{"compound": "α-cristobalite SiO2(101) with a single-silanol density of 4.9 nm⁻²", "system": "band of the Si-O stretch of OH bonded to Si (mixed with the motion of the slab's own bonds; 2 modes per cell) at the reacting site before the step O-HfBr3* + H → O-HfBr2* + HBr (earlier: HfBr4 binds at O-H and loses Br as HBr), computational cell 1.6 nm² in area", "method": "rev-vdW-DF2", "mean bond distance of the stretching bonds [Å]": 1.640}